monoclinic ordered Ge0.5Si0.5O2 [P2_1/c] by WC => hole eff. mass (directional harmonic avg.) 1.253 m0